With HSE06 ΔSCF on r²SCAN+rVV10 geometries, we obtain for a C atom (in C9H22N3, which has no bond to the surface; bonded to 3 N) of reacted N,N'-diisopropyl-N'',N''-dimethylguanidine (turned into C9H22N3 (with H from the slab, with no bond to the surface)) on α-cristobalite SiO2(101) with 4.9 single silanols per nm² (coverage 0.61 per nm²) (remark: not checked against measurements; other products may be lower) a core-level C 1s binding-energy shift (relative to C bonded to 3 N in gaseous Hguan) of 1.96 eV.

With r²SCAN+rVV10, we obtain for Al0.67Sc0.33N (wurtzite), La content 8.33% of cation sites ((0001) film at +3% biaxial strain, one quasi-random Al28Sc16La4N48 cell) an effective coordination number around Al of 3.9, an average bond length l_av of Al of 1.940 Å, an effective coordination number around Sc of 4.2, an average bond length l_av of Sc of 2.123 Å, an effective coordination number around La of 4.3 and an average bond length l_av of La of 2.373 Å.

With rev-vdW-DF2, we obtain for a coherent epitaxial Fe layer on the clean TiN(111) surface with Ti as the outermost substrate layer (remark: the same calculation in r2SCAN+rVV10 missed its lab check on wetting; the slab's magnetism may be an artefact; a layer relaxed to another structure in this method) a per-atom energy of deposited monolayer 1 relative to the unstrained bulk metal (negative if the film wets the substrate) of 0.44 eV, a ΔE per atom for adding monolayer 2 from unstrained bulk metal of 0.25 eV, an areal energy cost of depositing the first monolayer from the bulk metal (negative if favorable) of 0.91 J/m2 and a first-layer binding energy per atom with respect to isolated gas-phase atoms (positive if bound) of 4.59 eV.

Calculations on KNbO3 (ilmenite type) (stress-free, space group R-3) with HSE06 on r²SCAN+rVV10 geometries (remark: not checked against measurements; the ilmenite-type cell's phonons weren't tested) yield a calculated electronic band gap of 5.58 eV.

Calculations on N(CH3)2 adlayer on the Al/Ni-terminated NiAl(110) surface (0.94 nm² cell) with optB88-vdW//rev-vdW-DF2 (remark: not checked against measurements; the surface itself rearranges; at best metastable in rev-vdW-DF2) yield an adsorbate formation energy, averaged over all adsorbates at 6.4/nm², with respect to CH4(g), NH3(g) and H2(g) of 2.03 eV.

Calculations on the reaction Si-O + HCl → Si-Cl + H-O of one molecule with one Si-O bond in amorphous porous organosilicate (SiCOH) with a 2:3 molar ratio of methyl groups to silicon (Si27C18O45H54 structural model) (at one 1.62 Å bond picked as typical, with the attacked Si bonded to 3 O and 1 C, and the leaving O to 2 Si at an angle of 150° to the bond) with PBE0-D3(BJ) on r²SCAN+rVV10 geometries (remark: the glass is a bond-switching model) yield a calculated E_g (Γ point, unreacted cell without the molecule) of 7.70 eV, a calculated Γ-point band gap of the supercell in the pre-reaction complex of 7.74 eV, a calculated zone-center band gap of the transition-state supercell of 6.95 eV and a calculated HOMO–LUMO gap of the product cell at Γ of 7.69 eV.

Calculations on Fe diffusing interstitially in 4H-carborundum (path: the lowest for long-range travel within one plane, charge 0) with DFT-r2SCAN (remark: a rival form or path lies close; the supercell may bias an open shell's anisotropy; a doubtful electronic state; it may have changed its form; not checked against measurements) yield a migration energy at -2% biaxial strain in the (001) plane of 1.962 eV.

Calculations on the gas-phase reaction InCl(OH)2 → InCl(OH) + OH with PBE0-D3(BJ) yield an In-O bond length to the leaving ligand in the reactant of 1.962 Å, a total Wiberg-Mayer bond index to the leaving ligand of 0.83, a relaxed force constant of the dissociating bond of 325 N/m, a q_Bader(leaving ligand) in the reactant of -0.59 e and an electronic dissociation energy to unrelaxed fragments of 346 kJ/mol.